Simulation summary

- BaSr3O3 [Imm2], +1% biaxial strain in the (001) plane: HSE unit cell dimension a 8.233 angstrom, unit-cell edge length b 8.315 angstrom, lattice parameter c 11.38 angstrom, calculated density 3.823 g/cm³, mean nearest-neighbor separation 2.443 angstrom, minimum first-shell distance around Sr 2.401 angstrom
- NbAg$_3$ [Fm-3m]: GGA-PBEsol average DOS within approximately ±0.2 eV of the Fermi level 0.435 states/eV per atom, average Fermi velocity 3.990 10⁵ m/s
- CsNa$_2$AgO$_2$ [I4/mmm]: r²SCAN V/N 19 A^3/atom
- Ti$_3$Au$_3$Zn$_3$Al$_2$Ga [P-1], P-1 chemical order, 56% hetero-pairs: r²SCAN V/N 16 A^3/atom